First-principles data

transition-state theory on r²SCAN+rVV10 run on α-cristobalite SiO₂(101) with a single-silanol surface concentration of 4.9 × 10¹⁴ cm⁻², reaction O-AlMe(OiPr)* + N2H4 → O-Al(OiPr)(NHNH2)* + CH4 (co-reactant's ligand exchange; following O-H* + AlMe2(OiPr) → O-AlMe(OiPr)* + CH4; the grafted Al is bonded to one O and one OH of the surface), 1.63 nm² cell (remark: this method missed its lab check on barriers) finished: log10 of the rate constant of crossing the barrier in s⁻¹ (from the adsorbed state, 400 °C) = 2.6
transition-state theory on HSE06-D3(BJ)//r²SCAN+rVV10 run on clean Si(111)-2×2, adatom reconstruction, reaction SiF4(g) → SiF3* + F* (dissociative adsorption; SiF3 goes to the Si rest atom and F to the Si adatom) at an adatom and the nearest rest atom (bare Si and bare Si), 1.54 nm² cell (remark: r2SCAN+rVV10 missed its lab check on barriers) finished: log10 of the rate constant of crossing the barrier in s⁻¹ (from the adsorbed state, 800 °C) = 10.2
transition-state theory on HSE06-D3(BJ)//r²SCAN+rVV10 run on (101̄0) face of beta-Si₃N₄ carrying 4.5 NH₂ and 4.5 NH groups per square nanometer, etch step (*N)3Si(NH2) + HCl(g) → (*N)3SiCl + NH3(g) (HCl replacing NH2), 1.32 nm² cell (remark: r2SCAN+rVV10 missed its lab check on barriers; a higher saddle may lie on the way; a lower path may exist; a proton is already shared or passed in the adsorbed state; the saddle covers only a later part of the step) finished: log10 of the rate constant of crossing the barrier in s⁻¹ (from the adsorbed state, 25 °C) = -12.3, log10 of the rate constant of crossing the barrier in s⁻¹ (from the adsorbed state, 250 °C) = -1.6, log10 of the rate constant of crossing the barrier in s⁻¹ (from the adsorbed state, 600 °C) = 4.1